First-principles data

At the DFT-r2SCAN level, Pd5Si in Cm, monoclinic shows an electrons per atom (filled shells, Pd 4d) of 9.3, a band centre from the Fermi level (filled shells, Pd 4d) of -2.82 eV, an electrons per atom (filled shells, Si 3p) of 2.5 and a band centre from the Fermi level (filled shells, Si 3p) of -4.59 eV.
According to DFT-r2SCAN, Ag4Ca5 in C2/m, monoclinic has an electrons per atom (filled shells, Ag 4d) of 9.9 and a band centre from the Fermi level (filled shells, Ag 4d) of -5.15 eV.
According to r2SCAN+rVV10, AgBaBi in P-6m2, hexagonal has an electrons per atom (filled shells, Ba 5p) of 6.0, a band centre from the Fermi level (filled shells, Ba 5p) of -14.25 eV, an electrons per atom (filled shells, Ag 4d) of 9.9, a band centre from the Fermi level (filled shells, Ag 4d) of -5.14 eV, an electrons per atom (filled shells, Bi 6s) of 1.8 and a band centre from the Fermi level (filled shells, Bi 6s) of -10.92 eV.
At the DFT-r2SCAN level, GaTi3Zn2 in Cmmm, orthorhombic shows an electrons per atom (filled shells, Ga 4p) of 3.0 and a band centre from the Fermi level (filled shells, Ga 4p) of -2.93 eV.
According to DFT-r2SCAN, CrTiV4 in P4/mmm, tetragonal has an electrons per atom (filled shells, Ti 3d) of 3.0, a band centre from the Fermi level (filled shells, Ti 3d) of -1.49 eV, an electrons per atom (filled shells, V 3d) of 3.9, a band centre from the Fermi level (filled shells, V 3d) of -1.64 eV, an electrons per atom (filled shells, Cr 3d) of 5.2 and a band centre from the Fermi level (filled shells, Cr 3d) of -1.71 eV.
At the DFT-r2SCAN level, CoCuInZr in F-43m, cubic shows an electrons per atom (filled shells, In 5s) of 1.2, a band centre from the Fermi level (filled shells, In 5s) of -6.87 eV, an electrons per atom (filled shells, In 5p) of 2.8 and a band centre from the Fermi level (filled shells, In 5p) of -3.25 eV.
At the DFT-r2SCAN level, C2GaNb4Zn in P-6m2, hexagonal shows an electrons per atom (filled shells, Nb 4d) of 4.2, a band centre from the Fermi level (filled shells, Nb 4d) of -3.10 eV, an electrons per atom (filled shells, Zn 3d) of 9.9, a band centre from the Fermi level (filled shells, Zn 3d) of -6.90 eV, an electrons per atom (filled shells, Ga 4s) of 1.1 and a band centre from the Fermi level (filled shells, Ga 4s) of -6.52 eV.
At the DFT-r2SCAN level, 3C-SiC in F-43m shows an electrons per atom (filled shells, Si 3p) of 2.0, an electrons per atom (filled shells, C 2p) of 3.8 and a band centre from the valence band top (filled shells, C 2p) of -3.62 eV.
According to DFT-r2SCAN, LaCoN3 in Cmmm has an electrons per atom (filled shells, La 5d) of 1.5, a band centre from the Fermi level (filled shells, La 5d) of -2.95 eV, an electrons per atom (filled shells, La 4f) of 0.2, a band centre from the Fermi level (filled shells, La 4f) of -2.02 eV, an electrons per atom (filled shells, Co 3d) of 7.5 and a band centre from the Fermi level (filled shells, Co 3d) of -1.92 eV.
At the DFT-r2SCAN level, V5GaC2 in Immm shows an electrons per atom (filled shells, C 2p) of 3.4 and a band centre from the Fermi level (filled shells, C 2p) of -4.39 eV.
According to DFT-r2SCAN, Ge2Pd2Sr in P4/nmm, tetragonal has an electrons per atom (filled shells, Pd 4d) of 9.3, a band centre from the Fermi level (filled shells, Pd 4d) of -3.52 eV, an electrons per atom (filled shells, Ge 4s) of 1.5, a band centre from the Fermi level (filled shells, Ge 4s) of -8.64 eV, an electrons per atom (filled shells, Ge 4p) of 3.0 and a band centre from the Fermi level (filled shells, Ge 4p) of -3.00 eV.
At the DFT-r2SCAN level, Au6GaMn2 in P4_2/mnm, tetragonal shows an electrons per atom (filled shells, Ga 4p) of 2.7 and a band centre from the Fermi level (filled shells, Ga 4p) of -4.39 eV.
According to DFT-r2SCAN, CuZn11Zr in C2/m, monoclinic has an electrons per atom (filled shells, Zr 4d) of 3.9, a band centre from the Fermi level (filled shells, Zr 4d) of -1.93 eV, an electrons per atom (filled shells, Cu 3d) of 9.8, a band centre from the Fermi level (filled shells, Cu 3d) of -3.67 eV, an electrons per atom (filled shells, Zn 3d) of 10 and a band centre from the Fermi level (filled shells, Zn 3d) of -7.88 eV.
At the r2SCAN+U+rVV10 level, CuCr2O7·2H2O in P2_1/c, monoclinic shows an electrons per atom (filled shells, Cu 3d) of 9.1, a band centre from the valence band top (filled shells, Cu 3d) of -2.94 eV, an electrons per atom (filled shells, Cr 3d) of 3.9, a band centre from the valence band top (filled shells, Cr 3d) of -3.77 eV, an electrons per atom (filled shells, O 2p) of 4.7 and a band centre from the valence band top (filled shells, O 2p) of -2.66 eV.
According to DFT-r2SCAN, YMg3 in Pm-3m has an electrons per atom (filled shells, Y 4d) of 2.9 and a band centre from the Fermi level (filled shells, Y 4d) of -0.96 eV.
At the DFT-r2SCAN level, MgPd7Se2 in I4/mmm shows an electrons per atom (filled shells, Pd 4d) of 9.3, a band centre from the Fermi level (filled shells, Pd 4d) of -2.83 eV, an electrons per atom (filled shells, Se 4p) of 4.3 and a band centre from the Fermi level (filled shells, Se 4p) of -5.47 eV.